| formula | functional | remark | result |
|---|---|---|---|
| one He atom on free-standing monolayer 1H-MoTe2 with one Te vacancy in the upper face | RPBE-D3(0) on r²SCAN+rVV10 geometries | r2SCAN+rVV10 missed its lab check on the few such cases measured; partly strain, at r2SCAN+rVV10's lattice constant | energy relative to the free gas (at the transition state for passing through) 3.98 eV; barrier to pass through the sheet from its physisorption well on the upper side 4.02 eV |
| one argon atom on suspended defect-free monolayer 1H-WSe₂ | r²SCAN+rVV10 | r2SCAN+rVV10 missed its lab check on the few such cases measured; bonds of the sheet break open; new bonds form within the sheet | energy relative to the free gas (at the transition state for passing through) 10.09 eV; energy relative to the free gas (in its well within the opening) 10.05 eV |